| Formula | Symmetry | System | Theory | Remark | Result | observed |
|---|---|---|---|---|---|---|
| GaAl$_{5}$P$_{6}$ | Cm, monoclinic | - | HSE | - | calculated widest gap in the density of states around E$_{F}$ 2.762 eV; calculated HOMO-LUMO gap 2.762 eV | - |
| Ge$_{2}$SSe | P2$_{1}$/m, monoclinic | - | rVV10 | - | harmonic mean of the directional hole effective masses 0.565 mₑ | - |
| TiRuNiAl | P4mm, tetragonal | (110) face, 8.6 Å thick layer | DFT-LDA | - | electronic density of states near the Fermi level (within about 0.2 eV) 0.492 states/eV per atom | - |
| CaF$_{2}$ | Fm$\bar{3}$m, cubic | (111) face, 15.7 Å thick layer | GGA-PBEsol | - | E$_{vac}$ − E$_{VBM}$ 8.10 eV | CaF2 (Fm-3m): ionisation energy 11.96 eV (printed as work function, Fermi energy plus half the gap) |
| chalcopyrite CuGaTe2 | I-42d | (110) surface, 8.5 Å film | GGA-PBEsol | - | electron affinity χ 3.92 eV | - |
| Li$_{2}$AuCd | Fm$\bar{3}$m, cubic | neutral antisite Cd on the Au sublattice, 32 atoms per supercell, pure elements as reference | PET-OMat-S (machine-learned potential) | - | energy of formation 0.83 eV | - |
| AlN | P-6m2 | sheet, 1 layer | rVV10 | - | average nearest-neighbour interatomic distance 1.807 Å; thickness between the outermost atoms 0.000 Å; cell parameter a 3.129 Å | - |
| orthorhombic ZnSb | - | (010) face, 7.8 Å thick layer | HSE06@PBE | - | E$_{vac}$ − E$_{VBM}$ 4.86 eV | - |
| α-B$_{2}$O$_{3}$ | P3$_{1}$21, trigonal | neutral B self-interstitial, 45-site supercell | HSE06@PBE | - | calculated HOMO-LUMO gap 2.319 eV; total magnetization of the cell 1 μ_B; maximum atom-resolved spin moment 0.104 μ_B | - |
| Pb$_{4}$CdSTe$_{4}$ | R3m, rhombohedral | (11$\bar{2}$0) face, 8.8 Å thick layer | DFT-LDA | - | calculated E$_{g}$ (direct) 1.098 eV | - |
| WSi$_{2}$ | - | (110) surface slab, thickness: approx. 11 Å | GGA-PBEsol | - | electronic density of states near the Fermi level (within about 0.2 eV) 0.473 states/eV per atom | - |
| PdNiGeSi | P2$_{1}$/m, monoclinic | - | SevenNet-0 (machine-learned potential) | without LO-TO splitting | highest phonon wavenumber at q = 0 (without LO–TO splitting) 321 cm^-1 | - |
| VTiO$_{4}$ | Cmmm, orthorhombic | (010) face, 6.5 Å thick layer | GGA-PBEsol | - | electronic density of states near the Fermi level (within about 0.2 eV) 0.252 states/eV per atom; spin polarisation near the Fermi level 98.02 %; maximum atom-resolved spin moment 0.723 μ_B | - |
| HfTiO4 | P21 | Nb substituting for Ti, 12.5% Nb | PW91 | - | total magnetization of the cell 1 μ_B; maximum atom-resolved spin moment 0.177 μ_B | - |
| rock-salt HfC | Fm$\bar{3}$m, cubic | (001) face, 6.9 Å thick layer | GGA-PBE | - | electronic density of states near the Fermi level (within about 0.2 eV) 0.166 states/eV per atom | - |
| SrAl$_{2}$Si$_{2}$ | P$\bar{3}$m1, trigonal | Ga-on-Si substitution, 1-in-12 replacement | GGA-PBE | - | electronic density of states near the Fermi level (within about 0.4 eV) 0.177 states/eV per atom | - |